Simulation summary

the reaction Ru(acac)3* + O* → Ru(CH3C(O)CHC(CH2)O)(acac)2* + OH* on Ru(0001) precovered with 5.0 O per nm² (1.59 nm² cell, acac: acetylacetonate) was studied in rev-vdW-DF2 (remark: this method missed its lab check on clean surfaces' barriers), where its activation barrier from reactants adsorbed at infinite separation equals 1.05 eV.

Within r²SCAN+rVV10//rev-vdW-DF2, WCl* + H* -> W* + HCl* on tungsten(110) (remark: the same calculation in rev-vdW-DF2 missed its lab check; only an estimate, as no saddle converged; the top lies below the separated reactants or products) is found to have an activation barrier from reactants adsorbed at infinite separation of 2.52 eV.

TaI5* + AlCl3* -> AlCl3I* + TaI4* on Al-terminated Al3Ta (110) was studied in RPBE//rev-vdW-DF2 (remark: close to its periodic image, so may depend on the cell's size; further bonds break past the saddle), where its activation barrier from reactants adsorbed at infinite separation equals 0.95 eV.

Within RPBE//rev-vdW-DF2, the adsorbate reaction NH* + O* ⟶ OH* + N* on the (111) surface of rhodium is found to have an activation barrier from reactants adsorbed at infinite separation of 1.57 eV.

Co(CH2CHCH2)(CO)3* + H* → Co(CO)3* + CH3CHCH2* on CoSi(100) (Co/Si termination) was studied in rev-vdW-DF2 (remark: this method missed its lab check; the saddle is only one stage's, and another may be higher; DFT didn't follow the whole path), where its activation barrier from reactants adsorbed at infinite separation equals 0.81 eV.

Within RPBE//rev-vdW-DF2, the reaction CH2CHCH2* + O* → CH2CHCH* + OH* on Mo(110) is found to have an activation barrier from reactants adsorbed at infinite separation of 1.41 eV.

Within optB88-vdW//rev-vdW-DF2, adsorbed MoOCl4 + adsorbed Si → adsorbed MoOCl3 + adsorbed SiCl on Si-terminated tetragonal MoSi2(112) (remark: the same calculation in rev-vdW-DF2 missed its lab check; the surface itself rearranges) is found to have an activation barrier from reactants adsorbed at infinite separation of 0.62 eV.

Within RPBE//rev-vdW-DF2, the conversion of adsorbed IrF2 and adsorbed hydrogen into adsorbed IrF and adsorbed HF on Ir(111) is found to have an activation barrier from reactants adsorbed at infinite separation of 0.40 eV.

Within optB88-vdW//rev-vdW-DF2, the reaction AlCl* + H* → Al* + HCl* on Cu(111) (remark: the same calculation in rev-vdW-DF2 missed its lab check; only an estimate, as no saddle converged; the top lies below the separated reactants or products) is found to have an activation barrier from reactants adsorbed at infinite separation of 1.92 eV.

Within RPBE//rev-vdW-DF2, the reaction Ti(N(CH3)2)2Cl2* + H* → Ti(N(CH3)2)Cl2* + HN(CH3)2* on Al-terminated Al3Ti(110) is found to have an activation barrier from reactants adsorbed at infinite separation of 1.07 eV.

NbI5* + SiH3* -> NbI4* + SiH3I* on Si-terminated NbSi2 (10-12) was studied in optB88-vdW//rev-vdW-DF2 (remark: the same calculation in rev-vdW-DF2 missed its lab check; only an estimate, as no saddle converged), where its activation barrier from reactants adsorbed at infinite separation equals 0.94 eV.

the reaction Ni(dmap)* + O* → Ni(CH3N(CH3)CH2C(CH3)O)* + OH* on Ni(111) (dmap: 1-dimethylamino-2-propoxide) was studied in RPBE//rev-vdW-DF2, where its activation barrier from reactants adsorbed at infinite separation equals 1.27 eV.